Calculated properties

Task: estimate the r2SCAN result for monoclinic Ag2InF6 [P2_1/c, #14].
Answer: electrons per atom (filled shells, Ag 4d) 9.6, band centre from the Fermi level (filled shells, Ag 4d) -1.84 eV, electrons per atom (filled shells, In 5s) 0.4, band centre from the Fermi level (filled shells, In 5s) -6.27 eV, electrons per atom (filled shells, In 5p) 0.5 and band centre from the Fermi level (filled shells, In 5p) -4.71 eV

Task: estimate the r2SCAN result for monoclinic Hf3TaSb [C2/m, #12].
Answer: volume 20.9 Å³ per atom

Q: What does r2SCAN+U give for Ni6OF11 [P1]?
A: The elastic constant (C45) is -1.3 GPa, the elastic constant (C46) is -1.4 GPa and the elastic constant (C56) is 26.0 GPa.

Q: What does r2SCAN+rVV10 give for rhombohedral La8Ir3Te4Se [R-3m, #166]?
A: The magnetisation is 0.017 T and the spin polarisation at Fermi level is -6 %.